Computed values

[rVV10] Zr2TiSn2Se10 in C2/m, neutral Se vacancy (next to 2 Ti and 1 Zr), 30-atom cell, from the pure elements: energy of formation = 1.93 eV
[r²SCAN+D3(BJ)] Zr5Sn3S (zirconium tin sulfide) in P6_3/mcm, no. 193, Zr_Sn⁰, 36-atom cell, chemical potentials of the pure elements (remark: doubtful: it includes the strain energy of another functional's geometry): energy of formation = 2.54 eV
[SG4] Al4P3As in Pmm2, neutral As-on-P antisite (site 1 of 2), 32-atom cell, from the pure elements: energy of formation = 0.31 eV
[PET-OMat-S (machine-learned potential)] Hf3Se4Te2 in P3m1, no. 156, V_Se⁰ (site 3 of 4), 36-atom cell, chemical potentials of the pure elements (remark: doubtful: it includes the strain energy of another functional's geometry): energy of formation = 3.54 eV
[HSE06] intermetallic TaWIr6 in P4/mmm, no. 123, V_Ir⁰ (site 2 of 2), 32-atom cell, chemical potentials of the pure elements (remark: doubtful: it includes the strain energy of another functional's geometry): energy of formation = 3.25 eV
[SevenNet-0 (machine-learned potential)] Sc2Zn2O5 (scandium zinc oxide) in R3m, no. 160, V_O⁰ (site 1 of 5), 36-atom cell, chemical potentials of the pure elements: energy of formation = 6.66 eV
[PBEsol] intermetallic Mg6RhAg2 in P-3m1, no. 164, Rh_Ag⁰, 36-atom cell, chemical potentials of the pure elements: energy of formation = -0.58 eV
[SevenNet-l3i5 (machine-learned potential)] Co5Ni2Al7 in C2/m, neutral Co-on-Ni antisite, 28-atom cell, from the pure elements: energy of formation = 0.04 eV
[PBEsol] TiTa3O6 (titanium tantalum oxide) in R-3, no. 148, H_i⁰, 40-atom cell, chemical potentials of the pure elements: energy of formation = -0.32 eV
[PBEsol] BeCd2Zn5Te8 (beryllium cadmium zinc telluride) in R3m, no. 160, V_Te⁰ (site 3 of 8), 48-atom cell, chemical potentials of the pure elements: energy of formation = 2.74 eV
[PET-OMAD-S (machine-learned potential)] WMoSiGe3 in Amm2, neutral W-on-Mo antisite, 36-atom cell, from the pure elements: energy of formation = 0.60 eV
[MACE-MPA-0 (machine-learned potential)] UB2 (uranium boride) in P6/mmm, no. 191, C_i⁰, uranium-rich, 36 atoms/cell: energy of formation = 3.02 eV